When W2TeSe3 (space group P63/mmc) is calculated with DFT-r2SCAN, the atomic volume is 23.2 Å³/atom.
We ran r2SCAN+rVV10 on ZnLa4Sb2 (space group I-42d) and found that its atomic volume is 31.4 Å³/atom.
When Zr2HfMgN4 (space group I4/mmm) is calculated with DFT-r2SCAN, the atomic volume is 11.6 Å³/atom.
We ran DFT-r2SCAN on Ti5Sc3BiO16 (space group C2/m) and found that its atomic volume is 12.8 Å³/atom.